Computed values

| compound | theory | minimum adatom–W distance in the ground-state adsorption geometry [angstrom] | height h at the preferred adsorption site, above the top atom of the clean surface [angstrom] | Bader charge at the most stable site [e] | size of the adatom's Hirshfeld spin moment at its lowest-energy binding site [μ_B] |
|---|---|---|---|---|---|
| Pt/W(211) (single adatom) | DFT (PBEsol) | 2.54 | 1.19 | -0.87 | 0.00 |